When In-doped Si (Fd-3m, 9.2×10²⁰ cm⁻³, 1.85 at.% substitutional In) (neutral dopants in a periodic supercell, undoped r2SCAN lattice parameters) is calculated with r²SCAN (remark: the same calculation in HSE06 missed its lab check), the relative change in the optical effective mass due to spin-orbit coupling for the undoped host at the same hole density in the rigid-band approximation is 1 %.
When polar orthorhombic (Pca21) Hf0.5Zr0.5O2 with W on 12.5% of the cation sites and compensating vacancies on 6.25% of the cation sites (stress-free, one quasi-random Zr14Hf12W4O64 cell, single domain, axis 1 the long one and 3 along the polarization as counted from fluorite) is calculated with r²SCAN (remark: not checked against measurements; the polar phase is strongly distorted), the elastic stiffness C44 is 54 GPa, the elastic stiffness C55 is 37 GPa and the elastic stiffness C66 is 77 GPa.